| Formula | Symmetry | System | Theory | Remark | Result |
|---|---|---|---|---|---|
| gaseous SiH2F⁻ | - | singlet, anion of: fluorosilyl radical | ωB97X-D3(BJ) | - | harmonic vibrational wavenumber (mode 1 of 6, in increasing order) 662 cm^-1; harmonic vibrational wavenumber (mode 2 of 6, in increasing order) 754 cm^-1; harmonic vibrational wavenumber (mode 3 of 6, in increasing order) 817 cm^-1; harmonic vibrational wavenumber (mode 4 of 6, in increasing order) 971 cm^-1; harmonic vibrational wavenumber (mode 5 of 6, in increasing order) 1858 cm^-1; harmonic vibrational wavenumber (mode 6 of 6, in increasing order) 1876 cm^-1 |
| β-Si3N4(0001) with surface densities of 6.0 nm⁻² for OH and 6.0 nm⁻² for NH | - | band of the O-H stretch of hydrogen-bonded OH bonded to Si (9 modes per cell), in-plane cell area of 1.5 nm² | r2SCAN+rVV10 | such values missed their lab check in r2SCAN+rVV10 | ω_harm (intensity-weighted mean) 3610 cm^-1; harmonic frequency ω of the deuterated analog (D for H) 2626 cm^-1 |
| amorphous SiO2 with 4.1 OH per nm² | - | gain peak (mostly the antisymmetric C-H stretch of CH3 bonded to C) in the infrared difference spectrum (after less before, reacting groups only, field normal to the surface, 20 cm-1 line width) of the step O-H* + Si(nPr)Cl3 → O-Si(nPr)Cl2* + HCl, 1.5 nm² cell | r2SCAN+rVV10 | such values missed their lab check in r2SCAN+rVV10; one small patch, and a learned potential made the glass; the product may have lower forms | harmonic frequency 3099 cm^-1 |
| Si(110) with adsorbed H covering the rest of the surface | - | band of the symmetric Si-Cl stretch of Cl bonded to Si (mixed with the Si-Si stretch of Si bonded to three Cl and Si; one mode per cell) at the reacting site after the step SiHCl3(g) → SiCl3* + H* (at two bonded surface atoms (bare Si and bare Si)), in-plane cell area of 1.3 nm² | rev-vdW-DF2 | the product may have lower forms | harmonic frequency 507 cm^-1 |
| monoclinic Ga2O3 | - | silicon-hydrogen pair (Si_Ga–H_i), charge 0, at a 4-fold site of Ga, C1 symmetry, local vibrational mode: the 2nd highest of 5 | HSE06 at r2SCAN's lattice | - | harmonic vibrational frequency 1623 cm^-1 |
| InGaZnO4 | P2/m | lithium-silicon pair (Li_Zn–Si_Ga), Ga and Zn ordered in rows, charge 0, C1 symmetry, local vibrational mode: the 2nd highest of 4 | RPBE at r2SCAN's lattice | its lab check passed, but had no case like this | harmonic vibrational frequency 850 cm^-1 |
| wurtzite GaN | - | boron-hydrogen pair (B_Ga–H_i), charge +1, Cs symmetry, local vibrational mode: the 13th highest of 13, in a phonon gap | r2SCAN meta-GGA | its lab check passed, but had no case like this | harmonic vibrational frequency 388 cm^-1; harmonic wavenumber ν̃ after ¹¹B → ¹⁰B isotope substitution of the defect boron atom 392 cm^-1; mode wavenumber in the harmonic approximation (one N 1.52 Å from the defect's B labelled as ¹⁵N rather than ¹⁴N) 384 cm^-1 |
| zinc-blende GaAs | F-43m | Be on Ga's site next to interstitial H, charge 0, C3v symmetry, local vibrational mode: the highest of 4, mainly a stretch of As-H | RPBE at r2SCAN's lattice | rough, as the stretch pulls hard on its neighbours | vibrational wavenumber in the harmonic approximation using a cell with 64 sites and a single k point 1973 cm^-1 |
| hydroxylated α-Al2O3(0001), with 15.3 bridging OH per nm² | - | band of the bend of OH bonded to two Al (the 2nd highest in wavenumber of 3 such; one mode per cell) at the reacting site before the step O-H* + HfCl4 → O-HfCl3* + HCl, 1.4 nm² cell | rev-vdW-DF2 | such values missed their lab check in r2SCAN+rVV10; less sure, as it couples to atoms that were held | harmonic frequency 794 cm^-1 |
| wurtzite ZnO | - | oxygen self-interstitial, charge 0, C1 but nearly Cs symmetry, local vibrational mode: the 3rd highest of 4, an asymmetric Zn-O-Zn stretch | RPBE at r2SCAN's lattice | its lab check passed, but had no case like this; may lie within the host's longitudinal optical band | harmonic vibrational frequency 587 cm^-1 |
| 4H-SiC | - | phosphorus-carbon pair (P_Si–C_i), 4H polytype, charge +1, Cs symmetry, local vibrational mode: the 2nd highest of 4, mainly a stretch of C-P | r2SCAN meta-GGA | the ground state's spin is unsure | harmonic vibrational frequency 1039 cm^-1; wavenumber ν̃ in the harmonic approximation (C-13 replacing one C-12 atom 1.36 Å away from the defect's C) 1008 cm^-1 |
| Cl-terminated Ge(111) (one Cl per surface Ge atom) | - | band of the Ge-Cl stretch of Cl bonded to Ge (mixed with the motion of the slab's own bonds; 9 modes per cell), in-plane cell area of 1.2 nm² | r2SCAN+rVV10 | - | ω_harm (intensity-weighted mean) 434 cm^-1 |
| bare Ru(0001) surface | - | band of the twist of CH2 bonded to C and S (mixed with the rock of CH3 bonded to C; one mode per cell) at the reacting site after the step EtSH → SEt* + H* (EtSH dissociates at a bond to H), in-plane cell area of 1.0 nm² | r2SCAN+rVV10 | such values missed their lab check in r2SCAN+rVV10; the product may have lower forms | harmonic frequency 1003 cm^-1; harmonic frequency ω of the deuterated analog (D for H) 746 cm^-1 |
| monoclinic HfO2 | P21/c | hydrogen-nitrogen pair (H_i–N_i), charge 0, C1 symmetry, local vibrational mode: the 3rd highest of 4, a bend or wag of H across its bond to N | HSE06 at r2SCAN's lattice | - | harmonic vibrational frequency 1009 cm^-1 |
| gaseous Rh(OH)⁺ | - | quartet, cation of: hydroxorhodium | ωB97X-D3(BJ) | a ground state's spin is unsure | harmonic vibrational wavenumber (mode 1 of 3, in increasing order) 645 cm^-1; harmonic vibrational wavenumber (mode 2 of 3, in increasing order) 788 cm^-1; harmonic vibrational wavenumber (mode 3 of 3, in increasing order) 3735 cm^-1 |
| bixbyite In2O3 | - | aluminum-carbon pair (Al_In–C_O), charge +4, C1 symmetry, local vibrational mode: the 4th highest of 7 found about its light atoms | r2SCAN meta-GGA | its lab check passed, but had no case like this; further local modes may be missing | harmonic vibrational frequency 768 cm^-1 |